InGaAs$_2$ [Cmmm, No. 65], in the InGaSb$_2$ lattice by DFT-HSE06 (remark: doubtful: a control may not isolate what it is meant to, or may not be quite as described) → DOS within ~0.2 eV of E$_F$ 0.461 states/eV per atom
As$_2$S$_2$Se [R3m, No. 160], -0.5% biaxial strain parallel to (0001) by PBEsol+D3 → harmonic mean of the directional hole effective masses 0.435 m₀
RhPdNi$_2$Ge$_2$ [P4mm, No. 99], [100] axis strained uniaxially by -0.75% by DFT-r2SCAN → DOS within ~0.2 eV of E$_F$ 0.379 states/eV per atom, energy difference ΔE with respect to the unstrained lattice 0.278 meV per atom, uniaxial stress σ (positive in tension) -0.791 GPa
FeIr$_4$In$_3$ [P4/mmm, No. 123] by r2SCAN+SOC → magnetization M 0.54 μB/atom
Y$_2$ErZn$_6$Al$_6$ [Fmmm, No. 69] by PET-OMat-S (machine-learned potential) → minimum optical phonon frequency ω$_{min}$ at the Γ point (imaginary modes negative) 56.90 cm⁻¹
Y2Pt3PdAl2 [P3m1], -0.5% uniaxial strain along [0001] by DFT-HSE06 → computed bandgap 0.00 eV
Sr$_2$SnPbO$_6$ [C2/m, No. 12] by MACE-MPA-0 (machine-learned potential) → shear modulus (VRH average) 55.85 GPa, Hill Young's modulus E$_H$ 146.1 GPa, Poisson's ratio from the Hill-averaged bulk and shear moduli 0.308, v$_L$ (polycrystal) 5.440 km s⁻¹, v$_t$ (polycrystal) 2.867 km s⁻¹, Debye temperature from elastic constants 390.5 K
CoAu$_7$ [I4/mmm, No. 139] by HSE12s → average volume per atom 17.2 Å^3/atom
Mg$_3$HfTi$_2$Ag$_6$ [Cmmm, No. 65], [100] axis strained uniaxially by +2% by MS-PBEl → magnetization M 0.26 μB/atom
Na$_2$AlGaSSe$_3$ [P1, No. 1] by r2SCAN0 → computed direct band gap 4.478 eV
Cs$_2$NaP [P6$_3$/mmc, No. 194] by DFT-HSE06 (remark: doubtful: it relaxed to a cell whose proportions differ from the given one's by over 8%) → computed bandgap 0.60 eV
SrScSb [I4/mmm, No. 139] by DFT-r2SCAN → lattice parameter a 4.660 angstrom, cell length c 16.82 angstrom, crystallographic density D$_x$ 4.623 g/cm^3, avg. NN distance r$_{NN}$ 3.198 angstrom
Ga$_3$PAs$_2$ [Immm, No. 71] by DFT-PBEsol → DOS within ~0.2 eV of E$_F$ 0.498 states/eV per atom
SrCaAu$_2$In$_2$ [P$\bar{3}$m1, No. 164] by DFT-PBEsol → average volume per atom 24.8 Å^3/atom
SnBr2 [Pnma], +3% uniaxial strain along [001], other dimensions held by r2SCAN+rVV10 → energy difference ΔE with respect to the unstrained lattice 1.415 meV per atom, uniaxial stress σ (positive in tension) 0.500 GPa
PdFe5B2 [Immm], spins ferromagnetic by DFT-HSE06 (remark: doubtful: it includes the strain energy of another functional's geometry) → E$_{form}$ 0.09 eV atom⁻¹
Ba$_2$PbWO$_6$ [C2/m, No. 12], in the Ba$_2$CaWO$_6$ lattice by DFT-HSE06 → computed bandgap 2.39 eV
ZrMo2O8 [C2/m] by DFT-r2SCAN → computed direct band gap 3.461 eV
HfTiN$_2$O [I4mm, No. 107] by LDA+U → computed bandgap 1.23 eV
Mg$_3$In$_2$O$_6$ [R3m, No. 160] by GW (G₀W₀@HSE06) → computed direct band gap 3.779 eV
YCo$_3$Ni$_2$ [P6/mmm, No. 191], up-up-down spin configuration by DFT-PBEsol → avg. NN distance r$_{NN}$ 2.459 angstrom
C20H8O2 [P21/c] by r2SCAN+D3(BJ)-ATM (remark: doubtful) → CBM effective mass 3.86 m₀
WSSe, sheet by r2SCAN+rVV10 (remark: doubtful) → ionization energy 6.01 eV
TiNi6Ge6 [P6/mmm] by MACE-MPA-0 (machine-learned potential) (remark: without LO-TO splitting) → highest Γ-point phonon frequency 340 cm⁻¹